Computed values

Task: estimate the r²SCAN+rVV10, from the optical spectrum result for Al₃AuPt (P3m1, #156) (wavelength: 633, thickness: 10).
Answer: ω_p,intra 5.14 eV

Q: What does PBEsol, from the optical spectrum give for BiPd₆Pm (Fm3̄m, #225) (wavelength: 633, thickness: 10)?
A: The ω_p,intra is 3.28 eV.

Task: estimate the r²SCAN, from the optical spectrum result for Ca₂N₂Y (P3̄m1, #164) (wavelength: 633, thickness: 10).
Answer: ω_p,intra 2.40 eV

Q: What does r²SCAN, from the optical spectrum give for Pa₃S₄Zr (Pm3̄m, #221) (wavelength: 633, thickness: 10)?
A: The ω_p,intra is 2.85 eV.

Q: What does r²SCAN, from the optical spectrum give for Ni₅Sr (P6/mmm, #191) (wavelength: 633, thickness: 10)?
A: The ω_p,intra is 4.24 eV.

Task: estimate the r²SCAN, from the optical spectrum result for CsSe₆Zr₂ (Immm, #71) (wavelength: 633, thickness: 10).
Answer: ω_p,intra 4.20 eV

Task: estimate the r²SCAN, from the optical spectrum result for palladium diarsenide (PdAs₂) (Pnnm, #58) (wavelength: 633, thickness: 10).
Answer: ω_p,intra 3.52 eV

Q: What does r²SCAN, from the optical spectrum give for GeLuPt (Pnma, #62) (wavelength: 633, thickness: 10)?
A: The ω_p,intra is 4.26 eV.

Q: What does r²SCAN, from the optical spectrum give for Co₂KP₂ (I4/mmm, #139) (wavelength: 633, thickness: 10)?
A: The ω_p,intra is 3.31 eV.